DFT results

[r2SCAN, initial state alone] LiTiIr2 (P4/mmm), element: Ir: average Ir 4f7/2 binding energy in the initial-state approximation = 59.48 eV
[r2SCAN+rVV10] RbNbOCl₄ (C2, monoclinic): mean atomic volume = 24.5 Å3/atom
[r2SCAN's bands fitted to HSE06's (with spin-orbit coupling)] HgZn₄Te₅ (I-4, tetragonal), temperature: 300, bands: hse06, carriers: electrons, doping: 19: band gap used in the calculation (HSE06 with spin-orbit coupling) = 1.48 eV
[r2SCAN, of the electrons alone, at long wavelengths] Sr₂H₃I (P-3m1, trigonal): birefringence Δn = 0.040, RI = 2.055